interstitial H at the Σ9 (221)[1-10] symmetric tilt grain boundary in diamond-cubic Si, q = 0, 1 solute atom per 1.33 nm²
functional: DFT (PBEsol)
remark: not checked against measurements
min E_seg vs. interstitial solute in bulk Si (E_seg < 0: segregation favored): -0.19 eV